Calculations on the (11-20) surface of AlCu (space group #187) (5.5 Å thick) with r2SCAN meta-GGA yield an average nearest-neighbor distance ⟨dNN⟩ of 2.469 Å, a vertical distance between the film's topmost and bottommost nuclei of 4.093 Å and a shortest interatomic distance of 2.458 Å.

Calculations on Ga substituting for Si (site 2 of 5) in Ge3Si5 (space group R3m) (1 in 20) with SevenNet-l3i5 (machine-learned potential) yield a substitution energy of 0.13 eV.

With DFT (PBEsol), we obtain for a neutral oxygen-site vacancy (next to 1 Fe and 1 Nb) in Ba2FeNbO6 (space group #123) (30-site supercell, all Δμ = 0 relative to the elemental phases) (remark: not the ground state) a defect formation enthalpy ΔHf of 3.93 eV.

Calculations on the (100) surface of ordered Sn0.25Si0.75 (space group #12) (9.9 Å film with H-terminated surfaces) with rev-vdW-DF2 yield a calculated bandgap of 0.99 eV.

With PBE+D3(BJ), we obtain for a 2D slab of ordered WS0.5Se1.5 (space group #12) (1L nanosheet) a cleavage energy Ecl of 0.57 J/m^2.

With MACE-MPA-0 (machine-learned potential), we obtain for ordered Si2.5Ge0.5N4 (space group #82) a volume of 10.1 Å3/atom.

Calculations on In6Al (space group #12) with DFT (PBE) yield a shortest interatomic distance of 3.084 Å.

Calculations on the (010) surface of ZrNb3 (space group #65) (12.0 Å thick) with DFT (PBEsol) yield an average nearest-neighbor distance ⟨dNN⟩ of 2.812 Å, a vertical distance between the film's topmost and bottommost nuclei of 9.968 Å and a shortest interatomic distance of 2.748 Å.